Simulation summary

Task: estimate the HSE06 + Boltzmann transport with a constant mean free path result for PdCa₃ in Pnma, orthorhombic (r2SCAN structure, axes c < a < b) (remark: the same calculation in r2SCAN missed its lab check; the mean Hall coefficient's sign depends on the scattering that is assumed).
Answer: 295 K ordinary Hall coeff. (low field, B along a, − for electrons, + for holes) -0.812 ×10⁻¹⁰ m³/C, ordinary low-field Hall coefficient RH for B ∥ b at 295 K (negative for electrons) 1.61 ×10⁻¹⁰ m³/C, ordinary weak-field Hall coefficient at 295 K with the field along the c axis (negative for electron-like carriers) 3.69 ×10⁻¹⁰ m³/C and direction-averaged ordinary low-field Hall coefficient RH at 295 K (negative for electrons) 1.50 ×10⁻¹⁰ m³/C

Task: estimate the r2SCAN+rVV10 result for the reaction O-H* + Mo(PhEt)2 → O-Mo(PhEt)(PhEt·H)* (Mo(PhEt)2 = bis(ethylbenzene)molybdenum) at a full inhibitor layer of butylphosphonic acid (bound by BuPO3H2 + OH* → PC4H10O3* + H2O; 3.4 per nm²), less one molecule per cell, on amorphous SiO2 with 4.1 OH per nm² (1.45 nm² cell) (remark: a spectator ligand has slipped on or left its metal; an unconfirmed saddle; one patch of a glass that a learned potential made; the slab has a lower form).
Answer: Bader charge of the reacting O atom at the transition state -1.50 e, Bader charge of the reacting H atom at the transition state 0.49 e, Bader charge of the reacting Mo atom at the transition state 1.46 e and Bader charge of the reacting C atom at the transition state -0.17 e

Task: estimate the r2SCAN+rVV10 result for single Ni atom on suspended graphene with a one-ring pore (six C atoms removed) and N substituted at its 6 rim sites (remark: not checked against measurements; the atom falls into the opening, which then holds it; leaving the opening costs more).
Answer: penetration barrier through the sheet from the landing site 0.00 eV

Q: What does ωB97M-V//ωB97X-D3(BJ) give for gaseous WClBr2 (name: dibromochlorotungsten) (remark: not checked against measurements)?
A: The ionisation energy (vertical) is 8.36 eV, the vertical electron affinity is 1.59 eV, the adiabatic electron affinity is 2.04 eV and the VDE of the anion is 2.67 eV.

Q: What does HSE06 on r2SCAN+rVV10 geometries give for a freestanding (010)-oriented nonpolar Pbcn Hf₀.₅Zr₀.₅O₂ thin film with a thickness of 4 cation layers (indexed on a 4.9 × 5.7 × 5.2 Å cell, Hf and Zr in alternate planes, bare) (remark: not checked against measurements; the k-mesh can miss a band edge)?
A: The ionisation potential referenced to the higher of the two faces' vacuum levels is 7.99 eV, the lower of the two faces' vacuum levels minus the valence band edge energy is 7.83 eV, the EA (higher-vacuum-level surface) is 2.58 eV, the lower-vacuum-level-side electron affinity is 2.42 eV and the computed band gap (counting any surface states) is 5.41 eV.

Task: estimate the HSE06-D3(BJ)//r2SCAN+rVV10 result for Mo(CO)6 adsorbed on amorphous TiO₂ surface with an OH density of 4.1 nm⁻² (1.46 nm² cell) (remark: not checked against measurements; one patch of a glass that a learned potential made).
Answer: molecular E_ads, negative for exothermic adsorption -0.93 eV

Task: estimate the ωB97M-V//ωB97X-D3(BJ) result for the gas-phase dissociative ionization e⁻ + MoCp(allyl)(CO)2 → Mo(allyl)(CO)2 + Cp⁺ + 2 e⁻ (remark: not checked against measurements; a ground state's spin is unsure).
Answer: thermodynamic energy threshold E_thr at 0 K 13.18 eV

Task: estimate the HSE06 ΔSCF on r2SCAN+rVV10 geometries result for an N atom (in C6H16NSi; bonded to 2 C and Si, and to Si of the surface) of reacted SiH3(NiPr2) (split into C6H16NSi (on Si) and H (on Si)) on bare Si(100), with buckled dimers (p(2×2)) (coverage 0.85 per nm²) (remark: not checked against measurements; other products may be lower).
Answer: N 1s XPS chemical shift vs. the N atom bonded to 2 C and Si in the free SiH₃(NiPr₂) molecule 1.45 eV